DFT results

Compound; Symmetry; Case; Theory; Remark; γ_surf [J m-2]
Ti2NbCN2(001) surface; I4/mmm; 12.8 Å thick; r2SCAN-L; doubtful: it includes the strain energy of another functional's geometry; 1.37
TiNbMo5(010) surface; Fmm2; 11.2 Å thick; r2SCAN+SOC; doubtful: it includes the strain energy of another functional's geometry; 2.71
CuHgO2(010) surface; C2/m; 9.0 Å thick; MACE-MPA-0 (machine-learned potential); -; 0.98
SrPtGa3; I4mm; (100) surface, 10.9 Å film; PET-OMat-S (machine-learned potential); -; 0.74
FrLuSe2(11-20) surface; R-3m; 4.1 Å thick; mBEEF; doubtful: it includes the strain energy of another functional's geometry; 0.22
ScZrZn2(110) surface; Fm-3m; 4.7 Å thick; PET-MAD-S 1.6 (machine-learned potential); -; 1.41
Mg2Cd3STe4; R3m; (11-20) surface, 8.9 Å film; r2SCAN meta-GGA; -; 0.27
arsenopyrite-type RhP2(100) surface; -; 15.8 Å thick; rev-vdW-DF2; doubtful: it includes the strain energy of another functional's geometry; 1.37